Calculated properties

Formula	Space group	System	Functional	Remark	Calculated energy gap [eV]	observed
ordered NiGe0.5Si0.5	Pmc2_1, no. 26	-3.6% uniaxial strain along [100], other dimensions held	RPBE	-	0.00	-
In2Ga2PSb3	Amm2	+2.4% biaxial strain in the (001) plane, other dimensions held	PBE+D3	-	0.00	-
Mg2SnSiN4	I-4, no. 82	-	rev-vdW-DF2	-	2.06	-
K2CuFeF6	P4/mmm, no. 123	-	AM05	-	0.00	-
cubic perovskite KMgF3	Pm-3m, no. 221	+3.6% biaxial strain in the (001) plane	PBEsol+D3(BJ)	-	6.96	-
AlB3Sb4	Pmm2	-	r2SCAN+rVV10	-	0.00	-
W3MoSe2Te6	Pm, no. 6	-4.5% biaxial strain in the (001) plane, other dimensions held	rev-vdW-DF2	-	0.00	-
tetragonal BaTiO3	-	-	HSEsol	-	3.25	band gap 3.26 eV (tetragonal, 298 K)
Hg2ZnTe3	Imm2, no. 44	-2.25% uniaxial strain along [100]	PBE0	doubtful: the step to a band edge, which was taken from another method's bands, may not hold here	0.00	-
NaBiO2	R-3m, no. 166	-	HSE	-	1.88	-
Cd2HgS2Se	P3m1, no. 156	+1.6% biaxial strain in the (0001) plane	GGA-PBE	doubtful: the gap is so narrow that the bands may be crossed or inverted	0.04	-
ordered Zr0.75Hf0.25S2	R-3m, no. 166	-	r²SCAN	-	0.00	-
CaGa2As2	P2_1/c, no. 14	on the lattice of BaGa2As2	PBE0@PBE	-	1.92	-
LaYO3	P3m1, no. 156	+2% uniaxial strain along [11-20]	GGA-PBE	-	4.08	-
ordered W0.25Mo0.75Se2	P-6m2, no. 187	+0.5% biaxial strain in the (0001) plane	PBE0@PBE	-	1.94	-
Li2CoCuO4	I-4m2, no. 119	-	GGA-PBEsol	-	0.00	-